pristine platinum (111) substrate, surface Pt atom (bonded to 9 Pt, and to C of the adsorbate; 0.2 Å above the adsorbate-free surface's top heavy atom) beside the adsorbed product of the step GaMe3 → GaMe2* + Me*, coverage 0.94 × 10¹⁴ cm⁻² by RPBE ΔSCF on r2SCAN+rVV10 geometries (remark: its lab check passed, but had no case like this; the program warned about the relaxation's electronic state; the product may have lower forms) -> E$_{B}$(Pt 4f7/2) (E$_{F}$ = 0, calibrated to one experimental line) 71.44 eV, platinum 4f7/2 core-electron binding energy shift (ΔCEBE) from the same level in the substrate 0.38 eV